Computed values

r2SCAN ΔSCF on r2SCAN+rVV10 geometries gives a surface Si atom (bonded to 3 Si, and to Ti of the adsorbate; 0.2 Å below the adsorbate-free surface's top heavy atom) beside the adsorbed product of the step Ti(NMe2)4 → Ti(NMe2)3* + NMe2* on clean Si(100)-p(2×2) with buckled dimers (adsorbate coverage of 0.85 per nm²) (remark: its lab check passed, but had no case like this; the product may have lower forms) a binding energy Eb of the silicon 2p3/2 level with respect to the vacuum level of the surface without adsorbates (calibrated to one measured line) of 103.84 eV, a binding energy offset of the silicon 2p3/2 photoemission peak from the substrate's own peak of -0.41 eV, an initial-state contribution to the Si 2p3/2 core-level shift relative to the substrate peak of -0.37 eV and a ΔBE_final(Si 2p3/2) vs. substrate peak of -0.04 eV.